Simulation summary

GGA-PBEsol gives FePd8 (I4/mmm) (on the lattice of FeAu8) a mean nearest-neighbour (NN) spacing of 2.811 Å and a ⟨d⟩ from the Pd site to its 12 NNs of 2.867 Å. HSE gives wurtzite CdSe (P63mc) (+6.75% shear strain between [0001] and [11-20]) a mean nearest-neighbour (NN) spacing of 2.654 Å, a shortest bond length from Se to its first coordination sphere of 2.654 Å and a longest Se–X distance (X = first-shell neighbor) of 2.669 Å. GGA-PBEsol gives indium tellurate (Cmce, No. 64) (fixed Bi₂TeO₆ cell) a mean nearest-neighbour (NN) spacing of 2.067 Å and a ⟨d⟩ from the In site to its 5 NNs of 2.204 Å. r²SCAN gives V₅Al₄ (I4/mmm, No. 139) (biaxially strained by +1% in the (110) plane, cell otherwise fixed) a mean nearest-neighbour (NN) spacing of 2.607 Å, a shortest bond length from V to its first coordination sphere of 2.577 Å and a longest V–X distance (X = first-shell neighbor) of 2.989 Å. r²SCAN predicts that Li2CuIn (F-43m) (on the lattice of Li2AgIn) has a mean nearest-neighbour (NN) spacing of 2.830 Å and a ⟨d⟩ from the Cu site to its 8 NNs of 2.830 Å. r²SCAN predicts that In2O3 (C2/m) (on the lattice of Sc2O3) has a mean nearest-neighbour (NN) spacing of 2.083 Å and an average first-shell bond length around the In site of 2.169 Å. r²SCAN predicts that K₄NiO₄ (C2/m, No. 12) (fixed Rb₄NiO₄ cell) has a mean nearest-neighbour (NN) spacing of 2.221 Å and an average first-shell bond length around the K site of 2.810 Å. r2SCAN+D3(BJ) gives Hf2TiS6 (C2/m) (on the lattice of Hf2TiSe6) a mean nearest-neighbour (NN) spacing of 2.506 Å and a ⟨d⟩ from the S site to its 3 NNs of 2.532 Å.